Simulation summary

Ca2N, (11-20) film, about 9 Å thick, with Mg for the outermost Ca by PBEsol -> work function 3.25 eV
(100)-oriented WTi$_5$C$_6$ surface (C2/m, No. 12), film thickness 19.2 Å by LDA -> mean distance to the nearest neighbour 2.100 Å, distance between the film's outermost nuclei 17.09 Å, shortest distance between two atoms 2.038 Å
H$_4$MnO$_2$BrCl (Cm, No. 8) by RPBE (remark: doubtful) -> hole mass (harmonic mean over directions) 1.849 m_e
natisite-type lithium titanium silicate by PBE (remark: doubtful: it includes the strain energy of another functional's geometry) -> energy of formation -2.71 eV/atom
SnSiO4 (P21) by HSE06@PBE -> calculated band gap 4.80 eV
SnSb$_2$Te$_4$ (R$\bar{3}$m, No. 166), atomically thin sheet, layer count 1 by LDA -> ionization energy 5.15 eV
(001)-oriented Ta$_2$NbGe$_6$ surface (C222, No. 21), film thickness 13.5 Å by PW91 -> density of states at the Fermi level 0.707 states/eV per atom
(11$\bar{2}$0)-oriented MgZn$_2$Se$_3$ surface (P3m1, No. 156), film thickness 4.1 Å by PBEsol -> surface energy 0.35 J/m2